formula, space group, functional, E_f [eV per atom]
Al3Ca3CoCu2Sr3, "Cm, no. 8", DFT-HSE06, -0.03
BrCl2Cs3I3K3, "Cm, no. 8", PET-OMAD-S (machine-learned potential), -1.77